First-principles data

hexagonal La2O3, Y_La–Ge_La center, charge 0, spin 1/2, about Cs symmetry, nucleus: La with 7 O at 2.38 to 2.78 Å, 3.93 Å from the atom with the most spin, mean of 2 alike / HSE06 (remark: this charge is never the stable one; the isotropic part lacks core polarization) / A_iso(¹³⁹La) 8.42 MHz / axial component T of the ¹³⁹La A-tensor (A∥ = a_iso + 2T) 1.12 MHz